With r2SCAN+rVV10, we obtain for tetragonal YbCl3 (space group P42/mnm) a mean Bader charge (Yb) of 2.07 e and a mean Bader charge (Cl) of -0.69 e. With r2SCAN+U, we obtain for ZnNi2AsO6 (space group P1) a mean Bader charge (Zn) of 1.40 e, a mean Bader charge (Ni) of 1.41 e, a mean Bader charge (As) of 2.82 e and a mean Bader charge (O) of -1.18 e. Calculations on monoclinic La2Pd2In3 (space group C2/m) with DFT (r2SCAN) yield a mean Bader charge (La) of 1.37 e, a mean Bader charge (Pd) of -1.08 e and a mean Bader charge (In) of -0.19 e. With DFT (r2SCAN), we obtain for orthorhombic Ti3TaMo8 (space group Immm) a mean Bader charge (Ti) of 1.17 e, a mean Bader charge (Ta) of 0.36 e and a mean Bader charge (Mo) of -0.48 e. With r2SCAN+rVV10, we obtain for triclinic C9H19Br2N3O5Pt (space group P-1) a mean Bader charge (N) of -1.17 e, a mean Bader charge (H) of 0.18 e, a mean Bader charge (Pt) of 1.24 e, a mean Bader charge (C) of 0.61 e, a mean Bader charge (O) of -1.20 e and a mean Bader charge (Br) of -0.36 e. With DFT (r2SCAN), we obtain for monoclinic La2IrAuGa (space group P21/m) a mean Bader charge (La) of 1.44 e, a mean Bader charge (Ir) of -1.53 e, a mean Bader charge (Au) of -1.42 e and a mean Bader charge (Ga) of 0.07 e. With DFT (r2SCAN), we obtain for monoclinic Sc3Ir2Ga4 (space group C2/m) a mean Bader charge (Sc) of 1.58 e, a mean Bader charge (Ir) of -1.87 e and a mean Bader charge (Ga) of -0.25 e. Calculations on LiClO4 (space group Pnma) with DFT (r2SCAN) yield a mean Bader charge (Li) of 0.93 e, a mean Bader charge (Cl) of 3.44 e and a mean Bader charge (O) of -1.09 e. Calculations on Rb2Yb2SbAs (space group P4mm) with r2SCAN+rVV10 yield a mean Bader charge (Rb) of 0.71 e, a mean Bader charge (Yb) of 1.27 e, a mean Bader charge (Sb) of -1.96 e and a mean Bader charge (As) of -2.00 e. With DFT (r2SCAN), we obtain for tetragonal Ca2IrAu3Ga4 (space group P-4m2) a mean Bader charge (Ca) of 1.45 e, a mean Bader charge (Ir) of -0.92 e, a mean Bader charge (Au) of -1.15 e and a mean Bader charge (Ga) of 0.36 e. With r2SCAN+U, we obtain for monoclinic Ca2TiTaO6 (space group P21/m) a mean Bader charge (Ca) of 1.60 e, a mean Bader charge (Ti) of 2.08 e, a mean Bader charge (Ta) of 2.97 e and a mean Bader charge (O) of -1.37 e. Calculations on Cu2MgTiSe4 (space group I-42m) with DFT (r2SCAN) yield a mean Bader charge (Cu) of 0.45 e, a mean Bader charge (Mg) of 1.65 e, a mean Bader charge (Ti) of 1.67 e and a mean Bader charge (Se) of -1.06 e. With DFT (r2SCAN), we obtain for 4H-BaRhO3 (space group P63/mmc) a mean Bader charge (Ba) of 1.63 e, a mean Bader charge (Rh) of 1.57 e and a mean Bader charge (O) of -1.07 e. With r2SCAN+rVV10, we obtain for tetragonal LaSn2Sb (space group P4/mmm) a mean Bader charge (La) of 1.40 e, a mean Bader charge (Sn) of -0.31 e and a mean Bader charge (Sb) of -0.77 e. With r2SCAN+U, we obtain for Na2FeReO6 (space group R-3) a mean Bader charge (Na) of 0.90 e, a mean Bader charge (Fe) of 1.99 e, a mean Bader charge (Re) of 3.14 e and a mean Bader charge (O) of -1.15 e. Calculations on orthorhombic Sc2NiSe (space group Cmcm) with DFT (r2SCAN) yield a mean Bader charge (Sc) of 1.55 e, a mean Bader charge (Ni) of -1.65 e and a mean Bader charge (Se) of -1.45 e.